| formula | system | theory | result |
|---|---|---|---|
| Pb₄S₃Se | nanosheet | rev-vdW-DF2 | avg. NN distance r_NN 2.794 Å; thickness excluding van der Waals radii 8.854 Å; a-axis lattice constant 4.254 Å; unit-cell edge length b 4.255 Å; average distance from the Pb site to its first coordination shell 2.943 Å |
| Sb | sheet | DFT-PBEsol | avg. NN distance r_NN 2.826 Å; thickness excluding van der Waals radii 2.802 Å; a-axis lattice constant 4.338 Å; unit-cell edge length b 4.660 Å; average Sb-site bond length (3 nearest neighbors) 2.891 Å |